First-principles data

compound & symmetry & case & functional & remark & result \\
\hline
SrMg$_{3}$La$_{2}$ & #123 & (1 1 0)-oriented surface, t$_{film}$ = 5.6 Å & HSE06 & - & E$_{vac}$ − E$_{F}$ 3.12 eV \\
PtBiSb & P213 & neutral Pt-on-Bi antisite, 24-atom cell & HSE06 & - & DOS within ~0.4 eV of E$_{F}$ 0.252 states/eV per atom \\
Ir$_{3}$Co$_{2}$ & #166 & (10-11)-oriented surface, t$_{film}$ = 9.2 Å & r²SCAN & - & ⟨d$_{NN}$⟩ 2.515 angstrom; film thickness (nucleus to nucleus) 8.118 angstrom; separation of the closest pair of atoms 2.425 angstrom \\
Y$_{4}$CoCu$_{3}$ & #25 & nickel on the cobalt site, 1 out of 4 & HSE06 & - & DOS within ~0.4 eV of E$_{F}$ 0.577 states/eV per atom \\
YSc$_{4}$Pd$_{5}$ & #123 & - & MACE-MPA-0 (machine-learned potential) & - & volume per atom 18.9 Å^3/atom \\
SrMgGe & #62 & - & HSE06 & - & calculated direct gap E$_{g}$,dir 0.418 eV \\
Ga2NAs & R3m & neutral Ga-on-As antisite, 28-atom cell, from the pure elements & LDA & doubtful: it includes the strain energy of another functional's geometry & defect formation energy 1.00 eV \\
Ca$_{2}$In$_{8}$Sn & #65 & lead on the indium site (site 3 of 3), 1 out of 24 & HSE06 & - & DOS within ~0.4 eV of E$_{F}$ 0.443 states/eV per atom \\
Sc$_{3}$NiZn$_{2}$ & #123 & (1 0 1)-oriented surface, t$_{film}$ = 12.3 Å & SG4 & doubtful: it includes the strain energy of another functional's geometry & surface energy σ 1.65 J m-2 \\
KOsF$_{6}$ (potassium hexafluoroosmate(V)) & #148 & (11-20)-oriented surface, t$_{film}$ = 3.8 Å & optPBE-vdW & doubtful: it includes the strain energy of another functional's geometry & surface energy σ 0.22 J m-2 \\
CdHg$_{3}$Zn$_{2}$S$_{6}$ & #156 & boron on the zinc site (site 2 of 2), 1 out of 6 & WC & doubtful: it includes the strain energy of another functional's geometry & energy of substitution 2.66 eV \\
wurtzite boron phosphide & - & chromium on the boron site, 1 out of 36 & r²SCAN+rVV10 & - & M$_{tot}$ per cell 3 μB; maximum atom-resolved spin moment 2.448 μB \\
HfNbMn$_{2}$ & #225 & (1 1 0)-oriented surface, t$_{film}$ = 4.3 Å & HISS & - & magnetization M 0.93 μB per atom \\
bcc tungsten & - & - & optB88-vdW & - & DOS within ~0.4 eV of E$_{F}$ 0.552 states/eV per atom \\
V$_{5}$Pd & #12 & copper on the palladium site, 1 out of 4 & HSE06 & - & DOS within ~0.4 eV of E$_{F}$ 0.679 states/eV per atom \\
ZrB$_{12}$ (zirconium dodecaboride) & #225 & (0 0 1)-oriented surface, t$_{film}$ = 3.7 Å & sX-LDA & - & DOS within ~0.2 eV of E$_{F}$ 0.413 states/eV per atom \\
Mg$_{2}$ScTaO$_{6}$ & #146 & zirconium on the scandium site, 1 out of 4 & AM05 & - & M$_{tot}$ per cell 0.998 μB; maximum atom-resolved spin moment 0.174 μB \\
SrMgPd$_{2}$ & #166 & - & HSE06 & - & calculated energy gap 0.00 eV \\
La2BiO2 & I4/mmm & neutral Bi vacancy, 25-atom cell & PBEsol & - & DOS within ~0.4 eV of E$_{F}$ 0.217 states/eV per atom \\
Zr$_{2}$ZnSi & #38 & - & vdW-DF3-opt2 & - & calculated energy gap 0.00 eV \\
CdZn$_{4}$Se$_{2}$Te$_{3}$ & #160 & (11-20)-oriented surface, t$_{film}$ = 6.3 Å & HSE06 & - & surface energy σ 0.25 J m-2 \\
CuAl$_{2}$PSe$_{2}$ & #22 & - & vdW-DF-C09 & - & hole conductivity effective mass (directional harmonic mean) 0.452 m_0 \\
beta-zinc molybdate & - & selenium on the zinc site, 1 out of 4 & HSE06 & - & unit cell dimension a 4.690 angstrom; unit cell dimension b 6.040 angstrom; c-axis lattice parameter 4.960 angstrom; mean dopant-site bond length (CN = 6) 2.212 angstrom; relative variation of the volume per atom 6.170 % \\
P$_{2}$WO$_{8}$ & #2 & sulfur on the oxygen site (site 4 of 6), 1 out of 32 & HSEsol & - & calculated maximum gap around the Fermi energy 2.984 eV; calculated gap between the highest occupied and lowest unoccupied levels 2.984 eV \\